Simulation summary

α-PdCl2(110), top Pd atom (originally bonded to 4 Cl) carrying 2 hfac (the surface has 2 Cl fewer), 1.55 nm² cell by r²SCAN+rVV10 (remark: a state may be metastable) → Bader charge of the Pd atom 0.89 e, combined Bader charge of the ligands -1.16 e, outward relaxation of the Pd atom 1.22 Å, shortest surface bond of the Pd atom 2.28 Å, number of remaining Pd–surface bonds 2